First-principles data

baddeleyite-type hafnium oxide, La_Hf center, net spin 2 μB at charge +1 and 1 μB at charge 0
functional: HSE06 hybrid DFT
remark: the same atoms are lower as another defect; the host also self-traps holes; such energies were too low in their lab check
vertical photoionization energy (hole release from charge +1): 1.84 eV

bcc molybdenum (110) junction containing 21.4 oxygen atoms per square nanometre at the interface, listed from the bottom up, close-packed rows parallel
functional: RPBE
remark: the same calculation in r2SCAN missed its lab check; an idealized interface; the parted faces rebuild; a lower structure may exist
work of separation (at the weakest cut): 0.59 J/m²